DFT results

crystal & system & method & mean Bader charge of Y [e] & mean Bader charge of Hf [e] & mean Bader charge of Ta [e] & mean Bader charge of O [e] \\
\hline
polar orthorhombic (Pca21) HfO2 with Y on 6.25% of the cation sites and Ta on 6.25% of the cation sites & in-plane cell vectors of the polar phase's (001) plane scaled by +2% biaxial strain, own orientation of lowest energy, one special quasi-random Hf28Y2Ta2O64 cell & r2SCAN+rVV10 & 2.25 & 2.73 & 3.04 & -1.36 \\